DFT results

crystal, symmetry, case, theory, remark, result
InGaZnO4, P2/m, "vacancy–Al complex (V_In–Al_Zn), Ga and Zn ordered in rows, charge -1, spin 1/2, on the In site with 6 O at a mean 2.19 Å, about Cs symmetry, nucleus: In with 6 O at 2.15 to 2.22 Å, 3.83 Å from the atom with the most spin", PBEsol on HSE06 geometries, the isotropic part lacks core polarization, isotropic ¹¹⁵In hyperfine coupling a -0.79 MHz; axial ¹¹⁵In hyperfine coupling b (A∥ = a + 2b) 0.30 MHz
Si(111) with one Cl on each top Si atom, -, "etch step (*Si)3SiCl + HCl(g) → (*Si)2SiCl2 + *SiH (HCl breaking the Si-Si back bond), A = 1.15 nm² per surface cell", rev-vdW-DF2//r²SCAN+rVV10, r2SCAN+rVV10 missed its lab check on barriers; other bonds change too, activation barrier (from the adsorbed state) 2.78 eV; transition-state energy (relative to the separated reactants) 2.64 eV; reverse barrier 1.53 eV; overall barrier (largest rise from any state to a later one) 2.78 eV
gaseous GaCpMe⁺, -, "singlet, cation of: (cyclopentadienyl)(methyl)gallium", ωB97X-D3(BJ), -, zero-point energy 3.313 eV
Y-substituted wurtzite Al0.83Sc0.17N (4.17% cation-site substitution), -, "zero stress, one Al38Sc8Y2N48 SQS supercell, coherent switching path through the planar layered-hexagonal structure", r2SCAN, -, spontaneous polarization (half the charge switched along c) 120.6 μC/cm²
Nb(110) with 3.3 Br per nm² on its terrace, -, "etch step *NbBr4 + *Br → NbBr5(g) (the Nb is an adatom, and takes Br from the terrace), 1.23 nm² cell", r²SCAN+rVV10, not checked against measurements; its electronic state is in doubt, reaction energy (to the adsorbed product in its lowest form found) 0.85 eV; desorption energy of the gaseous product (from its lowest adsorbed form found) 7.10 eV
clean Ru(0001) surface, -, "reaction [C2H3O2]* + Ru(tmm)(CO)3 → [C2H3O2]Ru(tmm)(CO)2* + CO (Ru(tmm)(CO)3 = tricarbonyl(trimethylenemethane)ruthenium) at a full inhibitor layer of acetic acid (bound by AcOH → C2H3O2* + ½ H2; 7.6 per nm²), less one molecule per cell,, slab cell with a surface area of 1.57 nm²", rev-vdW-DF2//r²SCAN+rVV10, not checked against measurements, reaction energy (from the separated reactants to the adsorbed products) 1.51 eV; reaction energy (from the separated reactants to the separated products) 1.57 eV
amorphous In2O3, -, "O atom (bonded to 4 In; 2.61 Å from the defect) at an O vacancy holding two H (charge 0; as two H on metals; the missing O was bonded to 4 In; nearest metals In at 2.0 Å, In at 2.2 Å, In at 2.3 Å, In at 2.6 Å and In at 3.7 Å)", LAK on r²SCAN geometries, such values missed their lab check; a learned potential made the glass, quadrupole coupling C_Q of ¹⁷O 1.90 MHz
α-cristobalite SiO2(101) with 4.9 single silanols per nm², -, "reaction O-SiMe3* + ZrCp(NMe2)3 → O-Zr(C5H5)(NMe2)2* + SiMe3(NMe2) (inhibitor's displacement; following O-H* + SiMe3(NMe2) → O-SiMe3* + HNMe2; the grafted Si is bonded to one O of the surface), 1.63 nm² cell", RPBE//r²SCAN+rVV10, not checked against measurements; a lower path may exist, activation barrier (from the adsorbed state) 2.77 eV; transition-state energy (relative to the separated reactants) 3.29 eV; reverse barrier (from the adsorbed products) 0.66 eV